Computed values

- Ga in place of one Si atom 1.9 Å below the Co/Si-terminated CoSi2(110) surface: rev-vdW-DF2 height of Ga above the clean surface's top atoms -1.87 Å, displacement of Ga from the lattice site 0.01 Å, distance from Ga to the nearest Co 2.40 Å, distance from Ga to the nearest Si 2.61 Å, Bader charge of Ga 0.43 e, largest displacement of a host atom 0.11 Å
- Ga in place of one Si atom 0.7 Å below the Si/Ti-terminated TiSi(210) surface, axes b < c < a: rev-vdW-DF2 height of Ga above the clean surface's top atoms -0.52 Å, displacement of Ga from the lattice site 0.16 Å, distance from Ga to the nearest Si 2.41 Å, distance from Ga to the nearest Ti 2.54 Å, Bader charge of Ga -0.80 e, largest displacement of a host atom 0.08 Å